Hg2Cd3Se3Te2 [Cm] / HSE06 hybrid DFT / mean bond length between the Cd site and its 4 nearest neighbours: 2.740 Å
CdGaSiN₃ [Cc, monoclinic] / r2SCAN meta-GGA / mean bond length between the Cd site and its 4 nearest neighbours: 2.292 Å